With DFT (r2SCAN), we obtain for cubic BN (F-43m) with Se at 6.25% of the N positions and a dopant density of 5.3 × 10²¹ /cm³ (neutral impurities periodically arranged on sites of -43m symmetry, cell dimensions from r2SCAN for the undoped crystal) (remark: not checked against measurements) a mean bond distance between the selenium atom and its first neighbours of 1.851 Å, a magnitude of the Se off-centring from the lattice site of 0.00 Å and an average nearest-neighbor distance of the replaced atom in the undoped crystal of 1.563 Å.